Q: What does r2SCAN+D3(BJ) give for a 2D sheet of scandium bromide (ScBr3) (space group R-3) (3 layers)?
A: The E_vac − E_CBM is 4.17 eV.

Q: What does HISS+SOC give for the FrSnAs (10-10) surface (space group P63mc) (3.7 Å film)?
A: The E_vac − E_CBM is 2.88 eV.

Q: What does DFT (PBEsol) give for the BiIn2GaS6 (010) surface (space group P21/m) (3.8 Å film)?
A: The E_vac − E_CBM is 3.96 eV.

Q: What does BEEF-vdW give for Se_{F} in a sheet of uranyl fluoride (UO2F2) (1 in 14) (remark: doubtful: the result may have an error that comes from the set-up or the analysis)?
A: The E_vac − E_CBM is 7.83 eV.

Q: What does DFT (PBEsol) give for the Ti2GeO6 (010) surface (space group C2/c) (12.3 Å film)?
A: The E_vac − E_CBM is 3.40 eV.

Q: What does DFT (PBEsol) give for the Rb2GeClBr3 (100) surface (space group Immm) (5.2 Å film)?
A: The E_vac − E_CBM is 2.78 eV.

Q: What does hybrid DFT (HSE06) give for a 2D sheet of Ge2O3 (space group R-3) (1 layer)?
A: The E_vac − E_CBM is 1.63 eV.

Task: estimate the HSEsol result for the ordered Mg0.5Cd0.5O (010) surface (space group Pmmn) (6.7 Å film).
Answer: E_vac − E_CBM 3.12 eV

Q: What does DFT-LDA give for the ordered LaP0.2As0.8 (100) surface (space group Immm) (4.3 Å film)?
A: The E_vac − E_CBM is 2.79 eV.

Q: What does HSE12 give for a (110) surface slab of Cd2ZnSe3 (about 8 Å thick ({21-30} on the underlying hexagonal axes), with S for the outermost Se)?
A: The E_vac − E_CBM is 3.65 eV.

Task: estimate the DFT (r2SCAN) result for the In4GaAs4Sb (010) surface (space group Cm) (8.6 Å film).
Answer: E_vac − E_CBM 3.87 eV

Task: estimate the HSE06@PBE result for a 2D sheet of SnGeSSe (space group P21/m) (2 layers).
Answer: E_vac − E_CBM 3.69 eV